a polar o-phase (Pca21) Hf0.5Zr0.5O2 (011) film with 8 layers of metal ions and vacuum on both sides (polar axis along c, alternating Hf and Zr planes, 1 NH3 adsorbed per 37 Å² surface cell on each side) was studied in r²SCAN+rVV10 (remark: not checked against measurements; includes the effect of the field from its faces' net charge; it may have no barrier to the lower form; only metastable), where its excess stress per face along the cell's 5.25 Å edge (positive if tensile) equals -1.22 N/m, its excess stress per face perpendicular to the cell's 5.25 Å edge (positive if tensile) equals 0.20 N/m and its magnitude of the shear excess stress per face along the cell's 5.25 Å edge equals 0.26 N/m.